Simulation summary

AlCl3 adsorbed on bare wurtzite ZnO(10-10), coverage 0.75 per nm², intact by ωB97M-V//r2SCAN+rVV10 (remark: not checked against measurements; counts from the monomer, though the vapour can be largely dimers) => adsorption energy (negative if bound) -3.87 eV
GaRhLi$_{2}$ (F$\bar{4}$3m), J ⟂ [10$\bar{1}$] within the (111) surface plane, single crystal, Fuchs-Sondheimer-type diffuse surfaces with p = 0 by r2SCAN + a Boltzmann size-effect model (remark: not checked against measurements; its bulk resistivity comes from a calculation that missed its lab check) => resistivity at 295 K for a film thickness of 5 nm 16.1 uOhm cm, resistivity at 295 K for a film thickness of 10 nm 12.2 uOhm cm, resistivity at 295 K for a film thickness of 20 nm 10.1 uOhm cm
SiH$_{3}$SiH$_{2}$* → SiH$_{3}$* + SiH$_{2}$* on the Si-terminated ZrSi$_{2}$(021) surface (c < a < b) by r2SCAN+rVV10//rev-vdW-DF2 (remark: the same calculation in rev-vdW-DF2 missed its lab check) => E$_{TS}$ − E$_{IS}$, with the adsorbed reactant as initial state 0.50 eV
reaction Mo(N(CH3)2)(NH)* → Mo(HN(CH3)2)N* on Mo/N-terminated β-Mo2N(001) by r2SCAN+rVV10//rev-vdW-DF2 (remark: the same calculation in rev-vdW-DF2 missed its lab check) => E$_{TS}$ − E$_{IS}$, with the adsorbed reactant as initial state 2.37 eV
gaseous Pt(PF3)4, name: tetrakis(trifluorophosphine)platinum by ωB97M-V//ωB97X-D3(BJ) => P 3p weight in the excess-electron MO of the relaxed anion 62 %, F 2p weight in the excess-electron MO of the relaxed anion 22 %, P 3s weight in the excess-electron MO of the relaxed anion 6 %, fraction of the relaxed anion's excess-electron orbital outside the occupied free-atom shells 7 %, r$_{rms}$ of the extra electron's orbital in the relaxed anion 2.1 angstrom
Si–O bond cleavage in SiF$_{3}$-OSi(OH)F$_{2}$ (a cluster model of SiO$_{2}$) by OH⁻ in aqueous solution, associative pathway, 3 additional explicit waters, etchant concentration 1 mol/L by PBE0-D3(BJ)/SMD//B3LYP-D4 (remark: this method missed its lab check) => G(reactant complex) − G(separated reactants) at 25 °C -45.6 kJ mol⁻¹, Gibbs energy change from the separated reactants to the first intermediate (adduct) at 25 °C -57.4 kJ mol⁻¹, relative Gibbs energy of TS2 (3 H transfers, 25 °C, separated reactants = 0) -55.8 kJ mol⁻¹, free energy of intermediate 2 (an adduct) with respect to the isolated reactants at 25 °C -97.8 kJ mol⁻¹, G$_{rel}$ of the 3rd TS (Si-O bond-forming step, T = 25 °C, zero at separated reactants) -61.7 kJ mol⁻¹, Int3 adduct free energy vs. free reactants (25 °C) -66.0 kJ mol⁻¹
2H-WS$_{2}$, strontium-on-tungsten substitution, using elemental reference phases for the atomic chemical potentials by r2SCAN+rVV10 with HSE06 band edges (remark: not converged with the cell's size; a lower state may be missing; not checked against measurements) => defect formation energy at mid-gap 3.50 eV, preferred defect charge q with the electron chemical potential at mid-gap -1 e
beta-Si$_{3}$N$_{4}$, gold-on-silicon substitution, q = -3, Au relaxed off-site, no electron–phonon scattering, defect density 1e20 cm⁻³, isotropic average by r2SCAN + T-matrix and Boltzmann transport (remark: this method missed its lab check on dopants that give free carriers; the defect's scattering is probably a little low; this method makes the pure crystal's conductivity far too high) => phonon thermal conductivity at 300 K with defect-induced force-constant changes but no mass difference 61.5 W/m·K
Cu (Fm-3m), W-F pair (W on Cu's site and F on Cu's site), 108-site supercell, 2.07 Å apart, on lattice sites 2.53 Å apart, sharing 4 host neighbours by DFT-r2SCAN => relaxation volume difference ΔΩ$_{rel}$ (pair minus sum of isolated defects) 0.4 Å³, greatest distance moved by a host atom 0.16 angstrom, Bader charge on W 0.79 e, minimum W-Cu distance 2.56 angstrom, displacement of W from the ideal lattice site 0.12 angstrom, Bader charge on F -0.74 e
3C-SiC, vacant carbon site, 3C polytype, charge +1, spin 1/2, about Cs symmetry, nucleus: Si with 4 C at 1.88 to 1.89 Å, 3.03 Å from the atom with the most spin, mean of 4 alike by DFT-HSE06 (remark: the isotropic part lacks core polarization) => smallest-magnitude principal value of the ²⁹Si hyperfine tensor -8.92 MHz, ²⁹Si principal hyperfine coupling constant (intermediate in magnitude) -9.22 MHz, largest-magnitude principal value of the ²⁹Si hyperfine tensor -13.1 MHz
gaseous SiCl2(CO) by PBE0-D3(BJ) => molecular dipole 2.07 D, HOMO level -7.13 eV, calculated HOMO/LUMO gap, ΔE$_{H}$-L 4.24 eV, ZPVE 26.5 kJ mol⁻¹, standard absolute molar entropy, 298 K 350 J/(mol K), strongest infrared absorption peak, harmonic wavenumber 2191 cm-1
a free-standing (001) film of 4 cation layers cut from brookite (Pbca) TiO2, indexed on a 9.2 × 5.4 × 5.1 Å cell, bare by HSE06 on r2SCAN+rVV10 geometries (remark: this method missed its lab check; the k-mesh can miss a band edge) => IE from the bulk valence band edge (two-face mean) 8.16 eV
amorphous indium gallium zinc oxide with an atomic ratio of In:Ga:Zn = 10:1:1, In atom (neighbours O at 2.01, 2.09, 2.09, 2.41 and 2.41 Å; nearest metal In at 3.14 Å; 2.48 Å from the defect) at an O vacancy (charge +2; the missing O was bonded to 2 In, 1 Ga and 1 Zn; nearest metals Zn at 1.9 Å, In at 2.3 Å, In at 2.5 Å, Ga at 2.5 Å and Ga at 3.6 Å) by r2SCAN ΔSCF (remark: not checked against measurements; a learned potential made the glass; without the cell's charged background, about 0.2 eV higher per unit of positive charge) => XPS chemical shift ΔE$_{b}$ of the In 3d level relative to its mean in the defect-free film 0.56 eV
amorphous indium gallium zinc oxide with an atomic ratio of In:Ga:Zn = 5:1:3, O atom (bonded to 3 In and 1 Zn; 3.41 Å from the defect) at an O vacancy (charge 0; the missing O was bonded to 4 In; nearest metals In at 1.7 Å, In at 1.9 Å, In at 2.1 Å, In at 2.6 Å and Zn at 3.2 Å) by DFT-r2SCAN (remark: such values missed their lab check; a learned potential made the glass; it may ionize in a larger cell) => electric quadrupole coupling constant C_Q of the O-17 nucleus -2.11 MHz, η (EFG) 0.84
oxygen-deficient tetragonal Hf$_{0.75}$Zr$_{0.25}$O$_{2}$ (P42/nmc), 1.56% of O sites vacant with no charge compensation, σ = 0, single SQS configuration, Hf$_{24}$Zr$_{8}$O$_{63}$ by r2SCAN+rVV10 => Bader charge of Hf (average) 2.74 e, Bader charge of Zr (average) 2.56 e, Bader charge of O (average) -1.37 e
amorphous Al$_{2}$O$_{3}$ surface with an OH density of 7.2 nm⁻², reaction O-H* + Mo(NMe2)4 → O-Mo(NMe2)3* + HNMe2 (Mo(NMe2)4 = tetrakis(dimethylamido)molybdenum) at a full inhibitor layer of (dimethylamino)trimethylsilane (bound by SiMe3(NMe2) + H* → SiC3H9* + C2H7N; 2.7 per nm²), less one molecule per cell,, 1.11 nm² of surface per supercell by r2SCAN+rVV10 (remark: not checked against measurements; its electronic state is in doubt; one patch of a glass that a learned potential made; the slab has a lower form) => energy of the transition state with respect to the separated reactants 0.18 eV, ΔE‡ (from the adsorbed state) 1.06 eV, shift of the transition-state energy by the inhibitor, inhibited less uninhibited surface, each at its best site 1.32 eV
MgO (Fm-3m), Pt on Mg's site, neutral, 2 unpaired electrons by r2SCAN + T-matrix and Boltzmann transport (remark: this method missed its lab check; leaves out scattering by the defect's spin or reorientation) => concentration of defects at which the phonon thermal conductivity at 300 K falls by 10% 1.7e+19 cm⁻³, concentration of defects at which the phonon thermal conductivity at 300 K falls by 50% 2.9e+20 cm⁻³
monoclinic HfO$_{2}$, interstitial titanium atom, charge +2, atom: Ti with 6 O at 1.93 to 2.50 Å and 2 Hf at 2.53 Å, part of the defect by r2SCAN ΔSCF (remark: such values missed their lab check, which had only other elements; the ground state's spin is unsure) => Ti 2p XPS chemical shift vs. Ti on the Hf site (q = 0) -2.71 eV, initial-state term of ΔE$_{B}$(Ti 2p) (reference: Ti on the Hf site, defect charge 0) -2.88 eV, final-state contribution to the Ti 2p core-level shift relative to Ti on the Hf site in charge state 0 0.17 eV
a-In$_{2}$O$_{3}$, reaction In-O + H2O → In-OH + H-O of one molecule with one In-O bond, attack on the In of an InO6 unit at one 2.02 Å bond chosen for a low saddle point, leaving O shared by 3 In at 98° and 138° to that bond by r2SCAN+rVV10 (remark: a learned potential made the glass; other bonds change too) => zero-point vibrational energy correction for the pre-reactive complex with respect to the separated molecule and glass 0.08 eV
reduced-density amorphous InGaZnO$_{4}$ (ρ = 5.53 g cm⁻³), O atom (bonded to 2 In and 2 Zn at 2.02 to 2.32 Å), sample 7, generated by quenching, no defect introduced by DFT-r2SCAN (remark: such values missed their lab check; a learned potential made the glass) => electric quadrupole coupling constant C_Q of the O-17 nucleus -2.81 MHz, η (EFG) 0.86
hydroxylated m-ZrO$_{2}$($\bar{1}$11) with 4.5 bridging OH/nm², reaction O-H* + Hf(NMe2)4 → O-Hf(NMe2)3* + HNMe2 (Hf(NMe2)4 = tetrakis(dimethylamido)hafnium) at a full inhibitor layer of (dimethylamino)trimethylsilane (bound by SiMe3(NMe2) + H* → SiC3H9* + C2H7N; 3.0 per nm²), 1.33 nm² surface unit cell, gas-phase pressure of 10 Pa by transition-state theory on ωB97M-V//r2SCAN+rVV10 (remark: not checked against measurements; from a constrained structure, not a true saddle; with estimated vibrations) => Arrhenius activation energy E$_{a}$ with the adsorbed state as initial state, T = 250 °C 3.78 eV, decadic logarithm of the rate coefficient in s⁻¹ for reaction out of the adsorbed state at 250 °C -29.3, lg of the reactive collision probability at the surface at 250 °C -42.0
the reactant complex of the gas-phase ligand exchange SiHCl3 + Al(C2H5)3 → SiHCl2CH2CH3 + Al(C2H5)2Cl, singlet by ωB97X-D3(BJ) => r_Si–Cl (bond cleaved in the reaction) 2.06 angstrom, Mayer bond order of the reaction's scissile Si–Cl bond 1.08, r_Al–C (bond cleaved in the reaction) 1.97 angstrom, Mayer bond order of the reaction's scissile Al–C bond 1.05, Si-C bond distance (bond that forms during the reaction) 3.65 angstrom, Mayer bond order for the silicon–carbon bond established in the course of the reaction 0.00
gas-phase dissociative electron attachment e⁻ + SiH3(OMe) → SiH2(OMe) + H⁻ by ωB97M-V//ωB97X-D3(BJ) (remark: not checked against measurements) => thermodynamic threshold energy at 0 K 3.18 eV
solid Cu4(C3F5O2)4 (C3F5O2 has SMILES O=C([O-])C(F)(F)C(F)(F)F), molecular crystal, space group P-1, 2 formula units per primitive cell, an ordered model of a disordered crystal by rev-vdW-DF2 (remark: the crystal's bond lengths may be wrong, to judge by measurements) => mean r(Cu–O) 1.889 angstrom, mean bridged Cu-Cu distance 2.676 Å, mean Cu-Cu bond length 2.612 Å, minimum intermolecular F–C distance 2.95 angstrom, minimum intermolecular F–O distance 2.79 angstrom, closest intermolecular F···F contact 2.76 angstrom